DFT results

* PH$_3$ adsorbed on silicon (100)-(2×1) terminated with one F per dimer atom, intact molecule, surface coverage 0.85 nm^-2: ωB97M-V//r²SCAN+rVV10 (remark: not checked against measurements) E$_{slab}$+ads − E$_{slab}$ − E$_{ads}$,free -0.37 eV